First-principles data

## SiOCH model surface of methylated a-SiO$_2$ (2.8 Si-CH$_3$/nm², 1.4 OH/nm²), (2,4-dimethylpentadienyl)(ethylcyclopentadienyl)ruthenium adsorbed, in-plane cell area 1.45 nm²
transition-state theory on r2SCAN+rVV10 results
remark: not checked against measurements; one patch of a glass that a learned potential made; the slab may have a lower form
E$_a$(molecular desorption, 250 °C) in the Arrhenius rate law: 0.84 eV
log10 A (s⁻¹), molecular desorption, 250 °C: 18.2
150 °C rate constant for desorption as the intact molecule, as log10(k/s⁻¹): 8.2
250 °C rate constant for desorption as the intact molecule, as log10(k/s⁻¹): 10.1
350 °C rate constant for desorption as the intact molecule, as log10(k/s⁻¹): 11.4
450 °C rate constant for desorption as the intact molecule, as log10(k/s⁻¹): 12.3